Simulation summary

Crystal	Symmetry	System	Functional	Remark	Result
tetragonal MgTiCo₆C₂	No. 123	uniaxial [100] strain of -1%	PBE	doubtful: the average over energy may be far from the value at the Fermi level itself, and can even change the other way	density of states within about 0.2 eV of the Fermi energy 0.444 states/eV per atom
B2 NiMn	No. 221	+2% (001) biaxial strain, out-of-plane dimension fixed	PBE	-	density of states within about 0.2 eV of the Fermi energy 0.739 states/eV per atom; average Fermi velocity 3.777 10⁵ m/s; spin polarization P close to the Fermi level -51.55 %; maximum local spin moment 3.611 Bohr magnetons; total energy per atom referenced to zero strain 8.521 meV/atom; average in-plane stress (tensile positive) 5.486 GPa
rhombohedral C₃Si₂	No. 160	-	PBE	doubtful	density of states within about 0.2 eV of the Fermi energy 0.198 states/eV per atom
monoclinic WMoN₃F₃	No. 8	biaxially strained by -2.4% in the (100) plane	PW91	-	density of states within about 0.2 eV of the Fermi energy 0.393 states/eV per atom
L11 NiCu	-	-	LDA	doubtful	density of states within about 0.2 eV of the Fermi energy 0.845 states/eV per atom
trigonal AuSn₂Sb₂	No. 164	pressure: 2 GPa	PBE	-	density of states within about 0.2 eV of the Fermi energy 0.516 states/eV per atom
tetragonal NbSi₂C₃	No. 119	uniaxial [001] strain of -2%	LAK	-	density of states within about 0.2 eV of the Fermi energy 0.428 states/eV per atom
hexagonal GaSe	No. 194	biaxially strained by +1% in the (11-20) plane	PBE	-	density of states within about 0.2 eV of the Fermi energy 0.304 states/eV per atom; total energy per atom referenced to zero strain 1.460 meV/atom; average in-plane stress (tensile positive) 1.213 GPa
monoclinic Ti₃Ni₃Al₂	No. 6	-	WC	-	density of states within about 0.2 eV of the Fermi energy 0.877 states/eV per atom
TaNbAl6	P4/mmm	+0.5% biaxial strain in the (001) plane	TPSS	-	density of states within about 0.2 eV of the Fermi energy 0.131 states/eV per atom
D022 NbPd₃	-	biaxially strained by -2.4% in the (100) plane	PBEsol	-	density of states within about 0.2 eV of the Fermi energy 0.464 states/eV per atom; average Fermi velocity 4.567 10⁵ m/s; total energy per atom referenced to zero strain 16.82 meV/atom; average in-plane stress (tensile positive) -7.640 GPa
tetragonal WSe₃	No. 129	-	rev-vdW-DF2	doubtful	density of states within about 0.2 eV of the Fermi energy 0.328 states/eV per atom
tetragonal ThPd₂Si₂	No. 139	biaxially strained by +0.8% in the (001) plane	LAK	-	density of states within about 0.2 eV of the Fermi energy 0.414 states/eV per atom
hexagonal ScZnTl	No. 194	-	r2SCAN+D3(BJ)-ATM	-	density of states within about 0.2 eV of the Fermi energy 0.634 states/eV per atom
CoPtNi6	Fm-3m	-	r2SCAN	-	density of states within about 0.2 eV of the Fermi energy 0.802 states/eV per atom; spin polarization P close to the Fermi level -64.21 %; maximum local spin moment 1.959 Bohr magnetons
trigonal Ge₂SbGaTe₅	No. 156	-	rSCAN	-	density of states within about 0.2 eV of the Fermi energy 0.247 states/eV per atom